Simulation summary

| Compound | Symmetry | System | Theory | Remark | Result |
|---|---|---|---|---|---|
| ordered AlP0.5As0.5 | Pmn21 | neutral H interstitial defect, simulation box of 32 atoms | PBEsol | doubtful | cell spin magnetic moment 0.108 μB; highest spin moment of any atom 0.003 μB |
| NaBiF6 | Fm-3m | neutral Na vacancy defect, simulation box of 32 atoms | r2SCAN | doubtful | cell spin magnetic moment 1 μB |
| InGa5P5Sb | P3m1 | neutral P-on-Ga antisite (site 4 of 5), 36-atom cell | MS2 | doubtful | cell spin magnetic moment 0.444 μB; highest spin moment of any atom 0.033 μB |
| ordered Mg0.2Zn0.8O | Cm | N dopant on an O site (site 5 of 5), 6.67% N substitution | HSEsol | - | cell spin magnetic moment 1 μB; highest spin moment of any atom 0.415 μB |
| MnS | R-3m | neutral O interstitial defect, simulation box of 28 atoms | PBEsol | doubtful: the moment doesn't fit the electron count, so bands are partly filled on this k-mesh | cell spin magnetic moment 1.565 μB; highest spin moment of any atom 3.972 μB |
| ordered Ga0.5Al0.5N | P3m1 | neutral N vacancy defect (next to 1 Al and 3 Ga), simulation box of 36 atoms | LDA | doubtful | cell spin magnetic moment 0.000 μB; highest spin moment of any atom 0.000 μB |
| BaPbTi2O6 | I4mm | N dopant on an O site (next to 2 Ti), substituted fraction x = 1/24 | r2SCAN | - | cell spin magnetic moment 1 μB; highest spin moment of any atom 0.589 μB |
| tetragonal perovskite BaTiO3 | - | neutral Ti interstitial, -1% biaxial strain in the (001) plane, 40-atom supercell | PBE | doubtful | cell spin magnetic moment 2.004 μB |
| alpha-CdSO4 | - | In dopant on a Cd site, substituted fraction x = 1/4 | r2SCAN | doubtful | cell spin magnetic moment 0.333 μB; highest spin moment of any atom 0.084 μB |
| calcite-type CrBO3 | - | H dopant on an O site, substituted fraction x = 1/24 | r2SCAN | - | cell spin magnetic moment 25 μB; highest spin moment of any atom 3.317 μB |
| andalusite (Al2SiO5) | - | Sn dopant on an Al site (6-fold site), substituted fraction x = 1/8 | r2SCAN | doubtful | cell spin magnetic moment 0.499 μB; highest spin moment of any atom 0.190 μB |
| Al6PAs5 | P3m1 | neutral As vacancy (site 1 of 5), 36-atom cell | LDA | doubtful | cell spin magnetic moment 0.250 μB; highest spin moment of any atom 0.018 μB |
| ordered Ba0.5Sr0.5TiO3 | Imm2 | neutral O vacancy defect (site 2 of 3), simulation box of 30 atoms | PBE | doubtful: the moment doesn't fit the electron count, so bands are partly filled on this k-mesh | cell spin magnetic moment 1.39 μB; highest spin moment of any atom 0.229 μB |
| K2SnAs2 | C2/c | Bi substituting for Sn, 1 in 6 | WC | - | cell spin magnetic moment 0.985 μB; highest spin moment of any atom 0.069 μB |
| MgC2 | I4/mmm | B dopant on a C site, substituted fraction x = 1/16 | PBE | - | cell spin magnetic moment 1 μB; highest spin moment of any atom 0.320 μB |
| InGaAlP3 | P3m1 | neutral P vacancy (next to 3 Al and 1 Ga), 24-atom cell | PBEsol | doubtful: the moment doesn't fit the electron count, so bands are partly filled on this k-mesh | cell spin magnetic moment 0.776 μB; highest spin moment of any atom 0.042 μB |
| B2SbAs | R3m | neutral B vacancy (next to 1 As and 3 Sb), 32-atom cell | PBEsol0 | doubtful | cell spin magnetic moment 0.250 μB; highest spin moment of any atom 0.072 μB |
| ordered Mg0.4Cd0.4Hg0.2Te | R3m | Sb dopant on a Cd site (site 1 of 2), 16.7% Sb substitution | PBEsol | doubtful: the moment doesn't fit the electron count, so bands are partly filled on this k-mesh | cell spin magnetic moment 0.556 μB; highest spin moment of any atom 0.119 μB |
| dolomite-type SrB2SnO6 | - | Bi dopant on a Sn site, substituted fraction x = 1/4 | vdW-DF-cx | - | cell spin magnetic moment 0.998 μB; highest spin moment of any atom 0.157 μB |
| rocksalt PbSe | Fm-3m | neutral Pb interstitial, simulation box of 32 atoms | AM05 | doubtful | cell spin magnetic moment 0.500 μB; highest spin moment of any atom 0.028 μB |
| ordered Sc0.6Ga0.4N | C2/m | neutral Ga vacancy defect, simulation box of 30 atoms | PBEsol | doubtful | cell spin magnetic moment 0.301 μB; highest spin moment of any atom 0.045 μB |
| LiNbO3-type LiTaO3 | - | neutral Ta vacancy defect, simulation box of 40 atoms | r2SCAN | doubtful: the moment doesn't fit the electron count, so bands are partly filled on this k-mesh | cell spin magnetic moment 2.052 μB; highest spin moment of any atom 0.655 μB |
| ordered Mg0.5Cd0.5F2 | P4/mmm | neutral Mg vacancy defect, simulation box of 24 atoms | PBEsol | - | cell spin magnetic moment 1.964 μB; highest spin moment of any atom 0.101 μB |
| InGa2Al3N6 | Cm | neutral Al vacancy defect (site 3 of 3), simulation box of 36 atoms | LDA | - | cell spin magnetic moment 3 μB; highest spin moment of any atom 0.731 μB |